DFT results

N2H4 adsorbed on the Cu (111) facet by rev-vdW-DF2 -> shortest N–Cu bond length between adsorbate and surface 2.09 Å, N–H bond length in the adsorbate 1.03 Å, d_N–N of the adsorbed species 1.47 Å